Calculated properties

- MoO₂I(ads) on hex. MoSi₂(101̄1) (Si-term.): detailed balance with unit sticking on RPBE//rev-vdW-DF2 (remark: the same calculation in rev-vdW-DF2 missed its lab check on binding energies) log10 of the desorption rate constant in s⁻¹ (200 °C) -15.1, log10 of the desorption rate constant in s⁻¹ (300 °C) -9.2, log10 of the desorption rate constant in s⁻¹ (400 °C) -5.0
- SiCl₃CH₃ adsorbate on PtSi(011) with Si termination, indexed with axes b < a < c: detailed balance with unit sticking on r2SCAN+rVV10//rev-vdW-DF2 (remark: the same calculation in rev-vdW-DF2 missed its lab check on binding energies) log10 of the desorption rate constant in s⁻¹ (200 °C) 11.9, log10 of the desorption rate constant in s⁻¹ (300 °C) 12.5, log10 of the desorption rate constant in s⁻¹ (400 °C) 13.0